DFT results

tetragonal TaNbWAl [P4/mmm, No. 123], superlattice, 4/4 stacking; r2SCAN meta-GGA; V/N 16.9 Å^3/atom
tetragonal LuScSe4 [P4mm, No. 99], superlattice, 1/1 stacking; WC; mean density of states in a window of roughly ±0.4 eV centred on EF 0.172 states/eV per atom
monoclinic Sc2Mn2CoAl [C2/m, No. 12]; PET-OMat-S (machine-learned potential); formation energy from the elements -0.31 eV/atom
hexagonal UAuSn [P63/mmc, No. 194]; MACE-MPA-0 (machine-learned potential); formation energy from the elements -0.22 eV/atom
trigonal Ba2Cu2BiAs [P-3m1, No. 164], superlattice, 2/2 stacking; r2SCAN meta-GGA; mass density 6.763 g/cc; nearest-neighbor distance averaged over all atoms 2.909 angstrom; a-axis length 4.543 angstrom; c lattice constant 18.84 angstrom; average distance from Bi to its 3 nearest neighbors 2.623 angstrom; average distance from As to its 3 nearest neighbors 2.623 angstrom
monoclinic Mg2Zn2S2SeTe [Pm, No. 6], superlattice, 2/2 stacking; r2SCAN meta-GGA; effective mass of electrons 0.22 m_0
Zr2Ti2IrCu [P4/mmm], 1 + 1 superlattice; r2SCAN+SOC; mean density of states in a window of roughly ±0.4 eV centred on EF 0.618 states/eV per atom
tetragonal Sr2Zn2In4SnPb [P4mm, No. 99], superlattice, 2/2 stacking; r2SCAN meta-GGA; V/N 27.1 Å^3/atom
HfTaTeSSe2 [Pm], 1 + 1 superlattice; rVV10; formation energy from the elements -0.94 eV/atom
rhombohedral Sc3InSe6 [R3, No. 146]; DFT (PBEsol); V/N 24.1 Å^3/atom
CrB-type YGe [Cmcm, No. 63]; DFT (PBEsol); V/N 22.0 Å^3/atom
monoclinic Ba2Ca2SeSTe2 [Pm, No. 6], superlattice, 1/1 stacking; LMBJ; theoretical band gap Eg 2.22 eV
tetragonal LuKF4 [P4/mmm, No. 123]; SevenNet-l3i5 (machine-learned potential); shear modulus (VRH average) 37.85 GPa; Hill-averaged Young's modulus 95.95 GPa; stiffness matrix element C11 147.8 GPa; stiffness matrix element C12 55.94 GPa; stiffness matrix element C13 28.54 GPa; stiffness matrix element C33 110.5 GPa
orthorhombic Fe3Pt [Pmmn, No. 59]; PBEsol+DMFT; highest long-lived on-site d-electron moment in the paramagnetic (PM) phase 1.291 Bohr magnetons; largest instantaneous d-shell magnetic moment 2.205 Bohr magnetons; m*/m_band 2.644
orthorhombic Nb10CuAg [Cmmm, No. 65], superlattice, 1/1 stacking; DFT (PBEsol); theoretical band gap Eg 0.00 eV
orthorhombic HgAsP [Pmma, No. 51], superlattice, 1/1 stacking; DFT (PBEsol); average distance from As to its 3 nearest neighbors 2.432 angstrom